Computed values

RhRuO4 [P21/c], (001) surface plane, slab thickness = 10.3 Å | r²SCAN+rVV10 | density of states within about 0.2 eV of the Fermi level: 0.456 states/eV per atom
NiFeB2 [Pmn21], (100) surface plane, slab thickness = 6.1 Å | DFT (LDA) (remark: doubtful) | density of states within about 0.2 eV of the Fermi level: 0.529 states/eV per atom
Al2TaTi [Pmmm], (110) surface plane, slab thickness = 4.6 Å | DFT (r2SCAN) | density of states within about 0.2 eV of the Fermi level: 1.145 states/eV per atom
Ta2RuCo [P4/mmm], (110) surface, 4.3 Å film | DFT (r2SCAN) | density of states within about 0.2 eV of the Fermi level: 0.741 states/eV per atom
Si2CGe [R3m] | DFT (r2SCAN) | density of states within about 0.2 eV of the Fermi level: 0.202 states/eV per atom | mean Fermi velocity: 6.838 10⁵ m/s
monoclinic CoGe [C2/m], (100) surface, 5.7 Å film | MS2 | density of states within about 0.2 eV of the Fermi level: 0.712 states/eV per atom
Sn3Y [Pm-3m], (111) surface plane, slab thickness = 10.6 Å | DFT-PBEsol (remark: doubtful) | density of states within about 0.2 eV of the Fermi level: 0.561 states/eV per atom
SnHfSe3Te [Cm], isolated sheet, thickness 1 layer | WC | density of states within about 0.2 eV of the Fermi level: 0.187 states/eV per atom
NiRuGe2 [Pmc21], (010) surface plane, slab thickness = 6.2 Å | DFT (r2SCAN) | density of states within about 0.2 eV of the Fermi level: 0.520 states/eV per atom
Sn4Ni3 [C2/m], (001) surface plane, slab thickness = 5.0 Å | DFT (LDA) | density of states within about 0.2 eV of the Fermi level: 0.687 states/eV per atom
BaSi (barium monosilicide), slab cut parallel to the (100) plane, ~7 Å thick | vdW-DF-cx | density of states within about 0.2 eV of the Fermi level: 0.756 states/eV per atom
Al2Ba3Si2, slab cut parallel to the (010) plane, about 10 Å thick, with strontium in place of the outermost barium | DFT-PBE | density of states within about 0.2 eV of the Fermi level: 0.664 states/eV per atom
SnHfSe4 [C2/m], isolated sheet, 2 ML | optB86b-vdW | density of states within about 0.2 eV of the Fermi level: 0.221 states/eV per atom
face-centered cubic metallic silver, (001) surface plane, slab thickness = 12.2 Å | DFT-PBEsol | density of states within about 0.2 eV of the Fermi level: 0.257 states/eV per atom
TaNbAsP [Imm2], (100) surface, 6.7 Å film | DFT-PBE | density of states within about 0.2 eV of the Fermi level: 0.503 states/eV per atom
FeMnB2 [Pmc21] | DFT-PBE | density of states within about 0.2 eV of the Fermi level: 0.470 states/eV per atom | spin polarisation near the Fermi level: -57.05 % | largest spin moment on one atom: 1.944 μB
corundum-type divanadium trioxide, (0001) surface plane, slab thickness = 7.2 Å | DFT-PBE | density of states within about 0.2 eV of the Fermi level: 0.555 states/eV per atom | spin polarisation near the Fermi level: 89.81 % | largest spin moment on one atom: 1.774 μB
CrTiC2 [R-3m], (11-20) surface plane, slab thickness = 8.8 Å | DFT-PBE (remark: doubtful) | density of states within about 0.2 eV of the Fermi level: 0.451 states/eV per atom
ZnPb [Pm-3m], (110) surface, 10.4 Å film | WC | density of states within about 0.2 eV of the Fermi level: 0.471 states/eV per atom
ZnMg2, slab cut parallel to the (001) plane, ~14 Å thick | DFT (LDA) | density of states within about 0.2 eV of the Fermi level: 0.366 states/eV per atom
TiTa2C3 [P-3m1], (10-10) surface plane, slab thickness = 10.8 Å | DFT-PBE | density of states within about 0.2 eV of the Fermi level: 0.308 states/eV per atom
Mg3Lu, (111) film, about 10 Å thick, with Y for the outermost Lu | revPBE | density of states within about 0.2 eV of the Fermi level: 0.747 states/eV per atom
W2MoSi6 [C2/m], (100) surface, 3.9 Å film | DFT-PBEsol | density of states within about 0.2 eV of the Fermi level: 1.209 states/eV per atom
PaSb2 (protactinium diantimonide) [P4/nmm], (100) surface plane, slab thickness = 6.4 Å | DFT (r2SCAN) | density of states within about 0.2 eV of the Fermi level: 1.206 states/eV per atom